{"compound": "monoclinic ZrO₂", "system": "Re_{Zr}, net magnetization 0 μB (q = -3), 1 μB (q = -4), metastable geometry for q = -3", "method": "r²SCAN", "remark": "one charge is never the lowest (negative U); a lower electronic state was found; the host also self-traps holes; from an extrapolated curve; such barriers missed their lab check, and real ones can be far lower", "classical hole capture barrier at charge -4 from the configuration coordinate diagram [eV]": 2.32}
{"compound": "Si", "system": "Rh_{Si}, spin state with total moment 1 μB for defect charge 0 and 0 μB for defect charge -1", "method": "r²SCAN", "remark": "such barriers missed their lab check, and real ones can be far lower", "E_b,n (classical, CC diagram, q = 0 before capture) [eV]": 0.02, "Marcus barrier for electron capture in charge state 0 [eV]": 0.02, "Marcus barrier height for hole trapping at the defect with charge -1 [eV]": 0.55}
{"compound": "monoclinic HfO₂", "space_group": "P2₁/c, #14", "system": "Co_{Hf}, net magnetization 4 μB (q = +1), 5 μB (q = 0), metastable geometry for q = +1", "method": "HISS", "remark": "the same atoms are lower as another defect; may be a broken-symmetry spin state; the host also self-traps holes; from an extrapolated curve; such barriers missed their lab check, and real ones can be far lower", "classical hole capture barrier at charge 0 from the configuration coordinate diagram [eV]": 0.05, "Marcus barrier height for hole trapping at the defect with charge 0 [eV]": 0.06}
{"compound": "wurtzite GaN", "space_group": "P63mc", "system": "interstitial W, net spin 1 μB at charge +3 and 2 μB at charge +2, in a metastable form at charge +3", "method": "r²SCAN", "remark": "the carrier changes its orbital on the way; from an extrapolated curve; such barriers missed their lab check, and real ones can be far lower", "E_b,n (classical, CC diagram, q = +3 before capture) [eV]": 0.29, "classical hole capture barrier at charge +2 from the configuration coordinate diagram [eV]": 0.02}
{"compound": "cubic In₂O₃", "system": "Li_{In}, In site, CN = 6 (O), d_avg = 2.19 Å, M = 1 μB (q = +1), 0 μB (q = 0)", "method": "DD-r²SCAN", "remark": "the same atoms are lower as another defect; the carrier changes its orbital on the way; the host also self-traps holes; from an extrapolated curve; such barriers missed their lab check, and real ones can be far lower", "classical hole capture barrier at charge 0 from the configuration coordinate diagram [eV]": 0.00}
{"compound": "α-quartz SiO₂", "system": "As_{Si}, spin state with total moment 0 μB for defect charge +1 and 1 μB for defect charge 0", "method": "HSE06", "remark": "one charge is never the lowest (negative U); such barriers missed their lab check, and real ones can be far lower", "classical hole capture barrier at charge 0 from the configuration coordinate diagram [eV]": 0.46, "Marcus barrier height for hole trapping at the defect with charge 0 [eV]": 0.33}
{"compound": "sapphire (Al₂O₃)", "system": "Rh_{Al}, spin state with total moment 2 μB for defect charge +2 and 1 μB for defect charge +1", "method": "HISS", "remark": "such barriers missed their lab check, and real ones can be far lower", "classical hole capture barrier at charge +1 from the configuration coordinate diagram [eV]": 0.06, "Marcus barrier height for hole trapping at the defect with charge +1 [eV]": 0.06}
{"compound": "beta-Si3N4", "space_group": "P63/m", "system": "Ta on Si's site, net spin 1 μB at charge 0 and 0 μB at charge -1", "method": "HSE06", "remark": "the spin is unsure; a lower electronic state was found; from an extrapolated curve; such barriers missed their lab check, and real ones can be far lower", "classical hole capture barrier at charge -1 from the configuration coordinate diagram [eV]": 1.99}
{"compound": "4H-SiC", "system": "Pd_{Si}, Si(h) site, total magnetization 3 μ_B (q = -1) and 2 μ_B (q = -2)", "method": "DD-r²SCAN", "remark": "from an extrapolated curve; such barriers missed their lab check, and real ones can be far lower", "E_b,n (classical, CC diagram, q = -1 before capture) [eV]": 0.24}
{"compound": "InP", "system": "V_{P}, spin state with total moment 0 μB for defect charge +1 and 1 μB for defect charge 0", "method": "HSE06", "remark": "one charge is never the lowest (negative U); such barriers missed their lab check, and real ones can be far lower", "E_b,n (classical, CC diagram, q = +1 before capture) [eV]": 0.05, "Marcus barrier for electron capture in charge state +1 [eV]": 0.05, "Marcus barrier height for hole trapping at the defect with charge 0 [eV]": 0.43}
{"compound": "beta-Ga₂O₃", "system": "V_{O}-V_{O} pair, at O sites with 3 Ga neighbors (average 1.87 Å) and 3 Ga neighbors (average 1.87 Å), spin moment 1 μB in the +1 charge state and 0 μB in the 0 charge state, with the +1 charge state in a metastable structure", "method": "r²SCAN", "remark": "one charge is never the lowest (negative U); the host also self-traps holes; such barriers missed their lab check, and real ones can be far lower", "classical hole capture barrier at charge 0 from the configuration coordinate diagram [eV]": 0.01, "Marcus barrier height for hole trapping at the defect with charge 0 [eV]": 0.00}
{"compound": "monoclinic InGaZnO₄", "space_group": "P2/m, #10", "system": "P_{O}, cation-ordered structure, O site coordinated by 3 In + 1 Zn (mean distance 2.12 Å), total magnetic moment 1 μB for q = +4 and 0 μB for q = +3", "method": "r²SCAN", "remark": "it has rearranged away from the named sites; one charge is never the lowest (negative U); an unsure charge correction; one vibration describes it poorly; such barriers missed their lab check, and real ones can be far lower", "classical hole capture barrier at charge +3 from the configuration coordinate diagram [eV]": 0.02}
{"compound": "GaAs", "system": "Cr_{Ga}, spin state with total moment 3 μB for defect charge 0 and 4 μB for defect charge -1", "method": "HSE06", "remark": "from an extrapolated curve; such barriers missed their lab check, and real ones can be far lower", "E_b,n (classical, CC diagram, q = 0 before capture) [eV]": 0.68, "classical hole capture barrier at charge -1 from the configuration coordinate diagram [eV]": 0.39}
{"compound": "AlN", "system": "Y_{Al}-V_{Al} pair, spin state with total moment 3 μB for defect charge 0 and 2 μB for defect charge -1", "method": "HSE06", "remark": "the spin is unsure; such barriers missed their lab check, and real ones can be far lower", "classical hole capture barrier at charge -1 from the configuration coordinate diagram [eV]": 0.77, "Marcus barrier height for hole trapping at the defect with charge -1 [eV]": 0.66}
{"compound": "Si2N2O", "space_group": "Cmc21", "system": "vacancy of O, net spin 1 μB at charge +1 and 0 μB at charge 0", "method": "HSE06", "remark": "one charge is never the lowest (negative U); such barriers missed their lab check, and real ones can be far lower", "classical hole capture barrier at charge 0 from the configuration coordinate diagram [eV]": 0.03, "Marcus barrier height for hole trapping at the defect with charge 0 [eV]": 0.05}
{"compound": "zinc blende Si₀.₅Ge₀.₅", "system": "V_{Si}-V_{Si} pair, chemically ordered alloy, total spin moment of 1 μ_B in the +1 charge state and 0 μ_B in the 0 charge state", "method": "HSE06", "remark": "the same atoms are lower as another defect; it has rearranged away from the named sites; the spin is unsure; may be a broken-symmetry spin state; from an extrapolated curve; such barriers missed their lab check, and real ones can be far lower", "E_b,n (classical, CC diagram, q = +1 before capture) [eV]": 1.87}